{"compound": "diamond cubic Si", "space_group": "Fd-3m", "system": "O_Si, charge 0, C2v symmetry, local vibrational mode: the 2nd highest of 2, mostly of atoms other than the defect's O", "method": "DFT-r2SCAN", "Δω_harm (¹⁶O → ¹⁸O at the defect O) [cm⁻¹]": -2.6}
{"compound": "4H-SiC", "system": "O_i-H_i complex, 4H polytype, charge -1, Cs symmetry, local vibrational mode: the 3rd highest of 4", "method": "DFT-r2SCAN", "remark": "the structure may be metastable in r2SCAN", "change in harmonic wavenumber upon deuteration at the defect's H site [cm⁻¹]": -345.6, "ν(H)/ν(D) (harmonic, H → D at the defect)": 1.344}